one extra H2O molecule (intact or dissociated into two OH groups) in amorphous In-Ga-Zn-O (In:Ga:Zn = 1:1:4), averaged over sites bordering voids by r2SCAN (remark: a learned potential made the glass; not checked against measurements, and a related check on crystals missed) => E(2 OH) − E(intact molecule) -0.63 eV
one added water molecule (whole or as two hydroxyls) in amorphous Ga-Zn oxide (Ga:Zn = 1:2), at a site beside a void where it rests at charge 0 as two hydroxyls, with O bonded to Ga at 1.87 Å, Zn at 1.98 Å, and O bonded to Zn at 1.95 Å, Zn at 2.03 Å, Zn at 2.05 Å by HSE06 (remark: a learned potential made the glass; not checked against measurements, and a related check on crystals missed; one site in one model; includes a lasting rearrangement of the glass) => E(2 OH) − E(intact molecule) -0.71 eV
one added water molecule (whole or as two hydroxyls) in amorphous In-Zn oxide (In:Zn = 1:3), at a site beside a void where it rests at charge 0 as two hydroxyls, with O bonded to Zn at 1.96 Å, Zn at 2.08 Å, Zn at 2.48 Å, and O bonded to Zn at 2.07 Å, In at 2.16 Å, Zn at 2.37 Å by DD-PBE0 (remark: a learned potential made the glass; not checked against measurements, and a related check on crystals missed; one site in one model) => E(2 OH) − E(intact molecule) -0.58 eV
one added water molecule (whole or as two hydroxyls) in amorphous Ga2O3, at a site beside a void where it rests at charge 0 as two hydroxyls, with O bonded to Ga at 1.93 Å, Ga at 2.07 Å, Ga at 2.23 Å, and O bonded to Ga at 1.98 Å, Ga at 2.05 Å by DD-PBE0 (remark: a learned potential made the glass; not checked against measurements, and a related check on crystals missed; one site in one model) => E(2 OH) − E(intact molecule) -0.28 eV